Computed values

| formula | symmetry | case | theory | remark | gallium-69 contact hyperfine constant [MHz] | ⁶⁹Ga anisotropic hyperfine parameter b (A∥ = a + 2b) [MHz] |
|---|---|---|---|---|---|---|
| wurtzite GaN | P63mc | Al on Ga's site next to Zn on Ga's site, charge 0, spin 1/2, about C1 symmetry, nucleus: Ga with 4 N at 1.93 to 1.96 Å, 1.95 Å from the atom with the most spin, the 2nd highest in isotropic coupling's size of 3 such | r²SCAN on HSE06 geometries | the isotropic part lacks core polarization; in a test radical the isotropic part was over 25% off the all-electron value | -74.6 | 1.69 |